Compound  Symmetry  Case  Method  Remark  Result  experiment
MgO  Fm-3m, #225  -  rigid-ion Morse (force field)  -  longitudinal acoustic velocity (polycrystalline average) 9.293 km s⁻¹; transverse acoustic velocity v_T in polycrystalline form 5.363 km s⁻¹; Debye temperature from elastic constants 836.1 K  longitudinal speed of sound 9.68 km/s (periclase), transverse speed of sound 6.051 km/s (rock salt, 298 K, Hill average of single-crystal elastic constants, ultrasonic pulse), Debye temperature 946 K (periclase, single crystal)
ZrGeO4  P-4m2, #115  -  r²SCAN  -  formation energy per atom -2.49 eV per atom  -
CuPt-ordered InGaP2  R3m  at 1.5 GPa  PET-OMat-S+D3(BJ) (machine-learned potential)  -  frequency of the lowest Γ-point optical mode (negative values denote imaginary frequencies) 50.55 cm^-1  -
Ta2NbGe3  P-3m1, #164  -  r²SCAN  -  formation energy per atom 0.00 eV per atom  -
Ba3Hf3Al2  P-4m2  -  GGA-PBE  -  average DOS within approximately ±0.2 eV of the Fermi level 1.230 states/eV per atom  -
ordered PbZr0.5Ti0.5O3  Pmm2, #25  -  RPBE  doubtful: it includes the strain energy of another functional's geometry  formation energy per atom -2.20 eV per atom  -
α-Zr  P63/mmc, #194  -  r²SCAN  doubtful  average Fermi velocity 3.410 10⁵ m/s  -
cubic perovskite CaHfO3  Pm-3m, #221  -  LDA  -  electron band mass 0.47 m₀  -
ordered Mg0.5Zn0.5O  P3m1, #156  -2% biaxial strain in the (10-10) plane  rigid-ion Morse (force field)  -  average volume per atom 9.0 Å³ per atom  -
GaP  -  two-dimensional crystal, on the lattice of GaAs  PET-OMAD-S (machine-learned potential)  -  frequency of the lowest Γ-point optical mode (negative values denote imaginary frequencies) 72.24 cm^-1  -
spinel ZnGa2O4  -  +3% uniaxial strain along [111], other dimensions held  PBEsol+D3(BJ)  -  calculated E_g (direct) 2.476 eV  -
L10 NiFe  P4/mmm  +1.5% uniaxial strain along [100], other dimensions held  LDA (VWN)  -  average DOS within approximately ±0.2 eV of the Fermi level 0.701 states/eV per atom; average Fermi velocity 4.229 10⁵ m/s; degree of spin polarisation around E_F -26.34 %; maximum atom-resolved spin moment 2.498 Bohr magnetons  unstrained Fe0.5Ni0.5 (alloy, Fm-3m): ordered moment 2.6 μB (for Fe, neutron diffraction and magnetometry)